Simulation summary

trigonal Fe2Si (space group P-3m1, no. 164), substitutional Mo impurity at the Si site, sublattice concentration 1/12 | r2SCAN (remark: doubtful) | density of states within about 0.4 eV of the Fermi level: 0.465 states/eV per atom | spin polarisation near the Fermi level: 32.74 % | net spin moment of the cell: 26.07 μB | largest spin moment on one atom: 2.799 μB
Y2V2O7 (space group Fd-3m), Ta substituting for V, 1 in 8 | MS0 (remark: doubtful: the average over energy may be far from the value at the Fermi level itself, and can even change the other way) | density of states within about 0.4 eV of the Fermi level: 0.108 states/eV per atom
Ge3BiGaTe6 (space group Cm) | r2SCAN-L (remark: doubtful: the average over energy may be far from the value at the Fermi level itself, and can even change the other way) | density of states within about 0.4 eV of the Fermi level: 0.343 states/eV per atom
Ag6InSb (space group Pmm2), neutral Ag vacancy (site 2 of 4), 32-atom cell | OFR2 | density of states within about 0.4 eV of the Fermi level: 0.297 states/eV per atom